Relaxed structures from a DFT study of In on Cd's site next to a vacancy of Cd in CdTe (F-43m)

They can include metastable forms, forms that only their symmetry keeps from distorting, and reference structures, such as a clean host or a free molecule. Many lattices were held, and may come from another functional. Learned potentials proposed many of the starting structures, and made any amorphous part.

A supercell with the defect (106 Cd, 1 In and 108 Te atoms, charge -1), relaxed in r2SCAN:
215
Lattice="0 0 19.6721 0 19.6724 0 -19.6724 0 0" pbc="T T T"
Cd -3.267 3.271 0.015
Te -18.037 1.631 1.595
Te -11.486 1.63 1.622
Te -4.93 1.639 1.633
Te -14.775 4.891 1.622
Te -8.198 4.918 1.634
Te -1.633 4.927 1.633
Te -18.031 8.197 1.633
Te -11.481 8.192 1.633
Te -4.917 8.196 1.635
Te -14.751 11.482 1.629
Te -8.196 11.479 1.635
Te -1.636 11.474 1.637
Te -18.019 14.76 1.619
Te -11.48 14.759 1.632
Te -4.909 14.764 1.638
Te -14.74 18.045 1.594
Te -8.207 18.03 1.633
Te -1.633 18.042 1.633
Cd -16.376 19.634 3.249
Cd -9.853 0.004 3.265
Cd -3.293 0.038 3.292
Cd -13.112 3.274 3.257
Cd -6.57 3.284 3.282
Cd -0.017 3.27 3.266
Cd -16.391 6.545 3.259
Cd -9.842 6.557 3.274
Cd -3.279 6.56 3.278
Cd -19.665 9.835 3.275
Cd -13.12 9.837 3.27
Cd -6.56 9.837 3.274
Cd -16.387 13.121 3.269
Cd -9.845 13.122 3.268
Cd -3.274 13.112 3.274
Cd -19.628 16.375 3.284
Cd -13.132 16.412 3.252
Cd -6.567 16.4 3.27
Te -14.768 1.636 4.896
Te -8.201 1.635 4.916
Te -1.633 1.639 4.93
Te -18.033 4.9 4.902
Te -11.48 4.914 4.914
Te -4.917 4.917 4.918
Te -14.759 8.19 4.911
Te -8.197 8.196 4.916
Te -1.634 8.195 4.918
Te -18.029 11.479 4.915
Te -11.477 11.476 4.915
Te -4.916 11.476 4.916
Te -14.752 14.761 4.912
Te -8.197 14.756 4.915
Te -1.638 14.764 4.908
Te -18.029 18.038 4.923
Te -11.483 18.033 4.913
Te -4.91 18.032 4.91
Cd -19.661 0 6.581
Cd -13.129 0.001 6.552
Cd -6.558 0.001 6.558
Cd -16.393 3.267 6.561
Cd -9.845 3.274 6.561
Cd -3.282 3.284 6.57
Cd -19.664 6.548 6.552
Cd -13.122 6.55 6.559
Cd -6.561 6.557 6.56
Cd -16.393 9.833 6.558
Cd -9.841 9.836 6.557
Cd -3.274 9.837 6.56
Cd -19.665 13.123 6.557
Cd -13.118 13.119 6.557
Cd -6.558 13.119 6.557
Cd -16.383 16.395 6.568
Cd -9.843 16.4 6.556
Cd -3.27 16.4 6.566
Te -18.025 1.636 8.211
Te -11.485 1.638 8.198
Te -4.914 1.634 8.202
Te -14.754 4.909 8.2
Te -8.198 4.915 8.198
Te -1.633 4.917 8.2
Te -18.029 8.188 8.2
Te -11.477 8.194 8.196
Te -4.915 8.196 8.198
Te -14.757 11.477 8.199
Te -8.196 11.475 8.196
Te -1.634 11.478 8.197
Te -18.034 14.76 8.201
Te -11.476 14.757 8.197
Te -4.915 14.756 8.197
Te -14.755 18.038 8.205
Te -8.2 18.037 8.2
Te -1.633 18.03 8.206
Cd -6.562 3.273 9.845
Cd -9.845 6.55 9.844
Cd -3.274 6.556 9.842
Cd -19.663 9.838 9.844
Cd -13.12 9.833 9.842
Cd -6.558 9.836 9.84
Cd -9.839 13.117 9.839
Cd -3.269 13.121 9.845
Cd -6.556 16.4 9.841
Cd -3.264 0.004 9.854
Cd -19.665 3.281 9.855
Cd -13.137 3.255 9.866
Cd -16.396 6.54 9.855
Cd -16.39 13.127 9.851
Cd -19.645 16.416 9.868
Cd -13.114 16.398 9.853
Cd -16.388 19.67 9.883
Cd -9.855 19.668 9.854
Te -14.755 1.634 11.512
Te -8.199 1.638 11.485
Te -1.62 1.629 11.488
Te -18.017 4.896 11.498
Te -11.479 4.913 11.479
Te -4.913 4.913 11.48
Te -14.753 8.192 11.482
Te -8.196 8.194 11.478
Te -1.632 8.191 11.482
Te -18.035 11.485 11.487
Te -11.477 11.476 11.477
Te -4.914 11.475 11.478
Te -14.764 14.768 11.488
Te -8.197 14.757 11.477
Te -1.632 14.759 11.48
Te -18.026 18.034 11.511
Te -11.497 18.047 11.497
Te -4.913 18.033 11.483
Cd -6.553 0.001 13.128
Cd -9.867 3.255 13.136
Cd -3.257 3.274 13.112
Cd -19.664 6.535 13.12
Cd -13.138 6.528 13.137
Cd -6.559 6.55 13.121
Cd -16.392 9.839 13.123
Cd -9.842 9.833 13.119
Cd -3.27 9.836 13.119
Cd -13.116 13.132 13.116
Cd -6.557 13.119 13.117
Cd -19.647 13.153 13.144
Cd -9.854 16.398 13.113
Cd -3.252 16.412 13.13
Cd -19.564 0.113 13.188
Cd -16.482 3.182 13.206
Cd -16.283 16.49 13.195
Cd -13.216 19.577 13.214
Te -1.595 18.045 14.74
Te -11.513 1.634 14.754
Te -4.896 1.636 14.768
Te -14.755 4.879 14.756
Te -8.2 4.91 14.754
Te -1.619 4.889 14.776
Te -18.027 8.187 14.757
Te -11.482 8.193 14.753
Te -4.91 8.189 14.759
Te -14.76 11.489 14.76
Te -8.198 11.478 14.757
Te -1.629 11.481 14.752
Te -18.024 14.808 14.765
Te -11.488 14.769 14.763
Te -4.912 14.761 14.752
Te -8.205 18.039 14.755
Te -17.852 1.46 14.915
Te -14.924 18.189 14.921
Cd -19.523 3.207 16.26
Cd -13.197 16.491 16.281
Cd -9.885 -0.001 16.387
Cd -6.562 3.268 16.392
Cd -16.383 6.52 16.383
Cd -9.854 6.541 16.396
Cd -3.258 6.544 16.39
Cd -19.659 9.837 16.387
Cd -13.123 9.839 16.391
Cd -6.558 9.833 16.391
Cd -9.852 13.127 16.388
Cd -3.27 13.121 16.386
Cd -16.394 13.16 16.394
Cd -6.569 16.395 16.382
Cd -3.25 19.634 16.376
Cd -13.205 3.185 16.481
Cd -19.618 16.47 16.46
Te -14.911 1.466 17.857
Te -17.926 18.2 17.924
Te -8.211 1.637 18.025
Te -1.595 1.631 18.037
Te -18.029 4.892 18.029
Te -11.496 4.899 18.019
Te -4.902 4.9 18.032
Te -14.756 8.188 18.028
Te -8.199 8.19 18.03
Te -1.632 8.197 18.031
Te -18.026 11.482 18.026
Te -11.487 11.486 18.035
Te -4.914 11.479 18.03
Te -14.765 14.809 18.023
Te -8.201 14.76 18.034
Te -1.619 14.76 18.02
Te -11.512 18.036 18.025
Te -4.923 18.039 18.028
Cd -16.261 3.21 19.525
Cd -13.186 0.114 19.565
Cd -19.645 6.548 19.644
Cd -13.146 13.154 19.646
Cd -9.87 16.416 19.643
Cd -3.286 16.375 19.627
Cd -16.462 16.471 19.617
In -19.618 19.598 19.617
Cd -6.582 0.001 19.66
Cd -9.854 3.282 19.665
Cd -13.12 6.536 19.665
Cd -6.552 6.548 19.663
Cd -16.388 9.837 19.659
Cd -9.845 9.839 19.663
Cd -3.275 9.835 19.664
Cd -19.667 13.113 19.667
Cd -6.558 13.123 19.664
